crystal	space group	method	result
strontium selenogallate (SrGa2Se4)	No. 97	r2SCAN meta-GGA	electronic permittivity by r2SCAN 5.89
TcOsLaO6	No. 149	r2SCAN meta-GGA	density 7.05 g/cm³; cohesive energy 6.01 eV/atom